Computed values

Compound; Symmetry; Method; Theoretical band gap [eV]
AgCo3Pd2Se8; R3m; HSE; 0.0